Computed values

r2SCAN gives an Aurivillius-phase W2Bi2O9(010) slab (#60) (terminated by 2 O over 4 O, from the bulk band edges) an ionisation energy of 7.5 eV.

HSE06 predicts that the (130) surface of Rb2MnTe2 (Ibam) (ending in Rb over half a plane of Te and RbTe, from the bulk band edges) has an ionisation energy of 3.8 eV.

HSE06 predicts that a Sn4CaSr3O12(010) slab (#6) (terminated by Sr2O2 over 2 O, from the bulk band edges) has an ionisation energy of 5.1 eV.

HSE06 gives a Ba3Te4O11(001) slab (#2) (terminated by O (out of BaO3) over Te, BaO2 (out of BaO3) and O, from the bulk band edges) an ionisation energy of 5.7 eV.

HSE06 gives the (110) surface of ScRhZn4 (F-43m) (ending in half a plane of Zn over ScRhZn2, from the bulk band edges) an ionisation energy of 3.8 eV.

r2SCAN predicts that a PrHF10B2(001) slab (#11) (terminated by 2 F (out of HF3) over B, F, F, HF (out of HF3) and F, from the bulk band edges) (remark: 4f levels left out) has an ionisation energy of 12.2 eV.

r2SCAN predicts that a HfCa4N4(01-1) slab (#2) (terminated by Ca over N, from the bulk band edges) has an ionisation energy of 2.5 eV.

HSE06 gives a PdAgF6(100) slab (#2) (terminated by F over 2 F, from the bulk band edges) an ionisation energy of 10.2 eV.

r2SCAN gives a Cs3NpO4(OH)2·3H2O(11-1) slab (#15) (terminated by H over 2 Cs, CsO2, O, OH, 2 H, O3H, H, H and O2H, from the bulk band edges) an ionisation energy of 4.9 eV.

HSE06 predicts that a ScPS4(011) slab (#2) (terminated by S over S and Sc, from the bulk band edges) has an ionisation energy of 7.0 eV.

r2SCAN gives a VCuLiO4(123) slab (#74) (terminated by O over half a plane of Li, V, 2 O, O, O, LiCu2 and O, from the bulk band edges) an ionisation energy of 7.1 eV.

r²SCAN+rVV10 gives the (0001) surface of GeAs4Se7 (P-3m1) (ending in Se over As, Se and Ge, from the bulk band edges) an ionisation energy of 5.2 eV.

HSE06 predicts that a ZrHfO4(110) slab (#65) (terminated by O over Hf, from the bulk band edges) has an ionisation energy of 8.7 eV.

HSE06 gives an AgYBaSe2S(130) slab (#63) (terminated by Ag over BaS, from the bulk band edges) an ionisation energy of 4.7 eV.

r2SCAN predicts that a Ruddlesden–Popper Ti3Gd2Na2O10(001) slab (terminated by Na over O, from the bulk band edges) has an ionisation energy of 5.0 eV.

r2SCAN predicts that an AgNiS2O8(010) slab (#2) (terminated by O (out of SO) over S (out of SO) and O, from the bulk band edges) has an ionisation energy of 8.6 eV.

r²SCAN+rVV10 gives a FeBa2SbS5(010) slab (#62) (terminated by Ba over S, from the bulk band edges) an ionisation energy of 3.6 eV.

HSE06 gives the (0001) surface of ZnGeF6 (R-3) (ending in half a plane of Zn over 3 F, from the bulk band edges) an ionisation energy of 12.4 eV.

HSE06 gives a CsSbSe2(010) slab (#14) (terminated by half a plane of Se over Sb, Se, Cs, Cs, Se, Sb, 2 Se and Sb, from the bulk band edges) an ionisation energy of 5.9 eV.

HSE06 gives an AgCsBr2(021) slab (#63) (terminated by Br over Ag, from the bulk band edges) an ionisation energy of 7.3 eV.

HSE06 gives a RuVAs(111) slab (#216) (terminated by V over Ru, from the bulk band edges) an ionisation energy of 4.4 eV.

HSE06 gives a WMgSr2O6(100) slab (#225) (terminated by half a plane of Sr2O2 over MgWO4, from the bulk band edges) an ionisation energy of 4.8 eV.

r²SCAN+U predicts that a cubic FeKRb2F6(100) slab (terminated by half a plane of Rb over F, from the bulk band edges) has an ionisation energy of 5.7 eV.

r2SCAN gives an Ag3PO4(10-1) slab (#15) (terminated by half a plane of Ag over O, from the bulk band edges) an ionisation energy of 5.1 eV.